Within r2SCAN+rVV10, CsLiPr2S4 [Cmcm] is found to have an electron effective mass of 0.59 m_e.
RaMg2Sb2 [P-3m1] was studied in r2SCAN+rVV10, where its electron effective mass equals 0.35 m_e.
NbVO4 [P21/c] was studied in r2SCAN+U, where its electron effective mass equals 8.60 m_e.
Within r2SCAN+rVV10, trigonal Hf$_{2}$SeS$_{3}$ [P-3m1, trigonal] is found to have an electron effective mass of 0.60 m_e.